DFT results

Zn$_{2}$Ca$_{2}$Sr [Cmmm] / DFT (r2SCAN) / resistivity times mean free path along worst axis 29.9 ×10⁻¹⁶ Ω m²
IrZr$_{10}$Sb$_{5}$ [I422] / DFT (r2SCAN) / resistivity times mean free path along worst axis 56.7 ×10⁻¹⁶ Ω m²
Ga$_{5}$Pt$_{3}$La$_{2}$ [Ibam] / DFT (r2SCAN) / resistivity times mean free path along worst axis 32.7 ×10⁻¹⁶ Ω m²
NbTaZr [Imma] / DFT (r2SCAN) / resistivity times mean free path along worst axis 11.5 ×10⁻¹⁶ Ω m²
Au$_{4}$AgBa$_{7}$ [Cm] / DFT (r2SCAN) / resistivity times mean free path along worst axis 59.5 ×10⁻¹⁶ Ω m²
RuCo$_{3}$La$_{8}$ [Cm] / DFT (r2SCAN) / resistivity times mean free path along worst axis 45.5 ×10⁻¹⁶ Ω m²
Zr5Ni4P4 [I4/m] / DFT (r2SCAN) / resistivity times mean free path along worst axis 22.8 ×10⁻¹⁶ Ω m²
MnFe2Ir [P4/mmm] / DFT (r2SCAN) / resistivity times mean free path along worst axis 15.6 ×10⁻¹⁶ Ω m² / spin polarisation of current -42 %
CoFeScB$_{2}$ [I-4m2] / DFT (r2SCAN) / resistivity times mean free path along worst axis 13.9 ×10⁻¹⁶ Ω m² / spin polarisation of current 47 %
V3CoNi4 [I4/mmm] / DFT (r2SCAN) / resistivity times mean free path along worst axis 21.0 ×10⁻¹⁶ Ω m² / spin polarisation of current -12 %
MgCuAl4 [Cmcm] / DFT (r2SCAN) / resistivity times mean free path along worst axis 18.0 ×10⁻¹⁶ Ω m²
InY$_{8}$ [I4/mmm] / DFT (r2SCAN) / resistivity times mean free path along worst axis 42.6 ×10⁻¹⁶ Ω m²